Computed values

formula	symmetry	method	bulk modulus [GPa]
ZnSi2O5	Cmcm	DFT (PBEsol)	192
Hf2WTiC4	R3m	PET-OMat-S (machine-learned potential)	264
SrIrCoO6	P312	PET-OMat-S (machine-learned potential)	94
Nb6Cr2Sn	Imm2	PET-OMat-S (machine-learned potential)	158
LiAg3ZrSe4	P-43m	SevenNet-0 (machine-learned potential)	31
Sc3HfO	Cm	DFT (r2SCAN)	93
In3AsS2	Immm	PET-MAD-S 1.6 (machine-learned potential)	55
CoNiCu5	C2/c	MACE-MPA-0 (machine-learned potential)	145
Zn7S3Te2Se2	Imm2	Stillinger-Weber (force field)	88
Be2GeSiAs4	I-4	MACE-MPA-0+D3(BJ) (machine-learned potential)	87
BaNi2Ge	P6_3/mmc	PET-OMat-S (machine-learned potential)	64
CuAgHgSiS4	Pc	PET-OMat-S (machine-learned potential)	62